compound	theory	remark	vertical position of In above the clean surface's outermost atoms [Å]	off-centre displacement of the indium atom [Å]	nearest-neighbor In–Ti distance [Å]	Bader charge of the indium atom [e]	greatest distance moved by a host atom [Å]
In substituting for one N atom 4.3 Å below the (100) surface of TiN	rev-vdW-DF2	run without spin, though it may be magnetic	-4.19	0.11	2.36	-0.53	0.43